First-principles data

formula; symmetry; case; functional; remark; result
ZnGaInO4; P2/m, No. 10; H interstitial paired with a F interstitial, Ga and Zn ordered in rows, charge +1, spin 1/2, about C1 symmetry, nucleus: Ga with 4 O at 1.81 to 1.86 Å, 2.6 Å from the atom with the most spin; DD-PBE0 on HSE06 geometries; a lower, rearranged state exists; "⁶⁹Ga quadrupole coupling constant 16.9 MHz; N↑ − N↓ in the atom's Voronoi cell -0.008 electrons"
MgO; Fm-3m; vacancy on Mg's site, charge -2, no free-carrier scattering, 1e20 defects/cm³; r²SCAN + T-matrix and Boltzmann transport; "this method missed its lab check on dopants that give free carriers; the defect's scattering is probably a little low; the change in the bonds probably reaches beyond the atoms calculated; a lower structure may have been missed; this charge state may not be the stable one"; "loss of lattice thermal conductivity (LTC) at 300 K 22 %; additional thermal resistivity at 300 K 5.3 m K/kW"
2H-WSe2 (P63/mmc) with Ta on 4.17% of the W sites (6.7×10²⁰ cm⁻³); -; bulk layered crystal, periodic array of neutral dopants, at the undoped r2SCAN+rVV10 lattice, no spin-orbit coupling; HSE06 on r²SCAN+rVV10 geometries; "this method missed its lab check; the sampled k-points may miss some valleys"; "optical m* for p-type carriers 0.788 m0; unscreened plasma energy ħω_p 1.08 eV"
beta-Si3N4; -; P atom occupying a Si lattice site, charge -1, Cs symmetry, local vibrational mode: the only one found about its light atoms, mostly of atoms other than the defect's P, in a phonon gap; r²SCAN; "its lab check passed, but had no case like this; further local modes may be missing; may lie within the host's longitudinal optical band"; harmonic wavenumber ν̃ 771 cm⁻¹
pair of neutral Rb and Mo atoms in vacuum; -; most stable electronic state found; scalar-relativistic r²SCAN; -; "highest occupied orbital eigenvalue εH at 0.3 Å -4.47 eV; highest occupied orbital eigenvalue εH at 0.4 Å -2.44 eV; highest occupied orbital eigenvalue εH at 0.45 Å -5.12 eV; highest occupied orbital eigenvalue εH at 0.5 Å -5.46 eV; highest occupied orbital eigenvalue εH at 0.6 Å -4.86 eV; highest occupied orbital eigenvalue εH at 0.7 Å -4.94 eV"
the aqueous cleavage of the Ge-Si bond of GeH(OH)2-SiH3 (a cluster model of SiGe) by HF; -; 3 further explicit waters, etchant at 1 mol/L, associative path; PBE0-D3(BJ)/SMD//B3LYP-D4; this method missed its lab check; "ΔGRC relative to isolated reactants (T = 25 °C) 12.7 kJ mol⁻¹; relative free energy ΔG of the adduct IM1 at 25 °C (separated reactants taken as zero) 56.9 kJ mol⁻¹; ΔG(isolated reactants → transition state 2) for cleavage of the Ge–Si bond at 25 °C 150.9 kJ mol⁻¹; second-intermediate free energy referenced to the free reactants (bond broken, entering group bonded to the centre, 25 °C) 144.1 kJ mol⁻¹; G_rel of the product complex (25 °C, reference: infinitely separated reactants) -3.0 kJ mol⁻¹"
substitutional S on Si sites at the (131) twin boundary of C54-TiSi2; -; replacing Si at 0.5 Å from the GB plane, one solute per 0.73 nm² of boundary, axes chosen so that a < b < c; r²SCAN; not checked against measurements; ΔE_seg from a substitutional site in bulk TiSi2 (negative = attractive) -0.05 eV
amorphous SiO2 with 1.4 free OH per nm²; -; ligand transfer O* + NbCl5 → O-NbCl4* + Cl*, which hands Cl to a top Si atom (originally bonded to 4 O), 1.45 nm² cell; rev-vdW-DF2//r²SCAN+rVV10; "not checked against measurements; one patch of a glass that a learned potential made; the site is in a strained three-membered ring; the surface is metastable, as it has a lower form"; "adsorption energy E_ads prior to reaction, with negative values for exothermic adsorption -0.80 eV; ΔE_rxn (separated reactants → product) -1.40 eV"